DFT results

crystal & space group & theory & formation energy [eV/atom] \\
\hline
PbPtF$_8$ & C2, no. 5 & r2SCAN+rVV10 & -1.8 \\
NbO$_2$I & P2$_1$/m, no. 11 & r2SCAN+rVV10 & -2.2 \\
Hf$_3$Tc$_3$BeGe$_2$ & P-62m, no. 189 & DFT-PBEsol & -0.6 \\
CsInBr$_3$ & P2$_1$/c, no. 14 & r2SCAN+rVV10 & -1.4 \\
PtSc$_2$N$_2$ & I4/mmm, no. 139 & DFT-r2SCAN & -1.7 \\
K$_2$HgSiS$_4$ & I-4, no. 82 & DFT-PBE & -0.9 \\
NaCuHfSeS2 & Cmcm & DFT-r2SCAN & -1.3 \\
Eu2SnF6 & I4/mmm & r2SCAN+rVV10 & -3.5 \\
MgAl2As2S4 & P-3m1 & optB86b-vdW & -1.0 \\
Ca$_3$In$_4$N$_3$ & I4/mmm, no. 139 & r2SCAN+rVV10 & -0.6 \\
Pt2Al3Si & Pn-3m & r2SCAN+rVV10 & -0.9 \\
Mg$_5$SnSb$_2$ & R-3m, no. 166 & r2SCAN+rVV10 & -0.4 \\